[r²SCAN] Fe₈Ga (110) surface (space group No. 139), thickness t = 11.9 Å: density of states within about 0.2 eV of the Fermi energy = 0.659 states/eV per atom, spin polarization ratio near the Fermi energy = -51.59 %, maximum atom-resolved spin moment = 3.000 μB
[HSE06] InTeS (110) surface (space group No. 63), thickness t = 11.3 Å: density of states within about 0.2 eV of the Fermi energy = 0.187 states/eV per atom
[PBEsol] AgTeSe₄ (110) surface (space group No. 13), thickness t = 7.9 Å: density of states within about 0.2 eV of the Fermi energy = 0.446 states/eV per atom
[PBEsol] B20 CrGe (space group P213): density of states within about 0.2 eV of the Fermi energy = 0.974 states/eV per atom, spin polarization ratio near the Fermi energy = 29.05 %, maximum atom-resolved spin moment = 0.772 μB
[PBEsol] W₂Ga₂Al₇, (010) surface slab, film thickness ~12 Å, plane indexed on the ordered lattice, In replacing the outermost Ga atoms: density of states within about 0.2 eV of the Fermi energy = 0.471 states/eV per atom
[HSE06] WPt2, (010) film, about 8 Å thick, with Ir for the outermost Pt: density of states within about 0.2 eV of the Fermi energy = 0.857 states/eV per atom
[r²SCAN] Zr₆Fe₇ (10-11) surface (space group No. 166), thickness t = 4.2 Å: density of states within about 0.2 eV of the Fermi energy = 1.026 states/eV per atom, spin polarization ratio near the Fermi energy = -30.50 %, maximum atom-resolved spin moment = 2.704 μB
[r²SCAN] WIr, (110) surface slab, roughly 8 Å in thickness, outermost Ir sites occupied by Al: density of states within about 0.2 eV of the Fermi energy = 0.670 states/eV per atom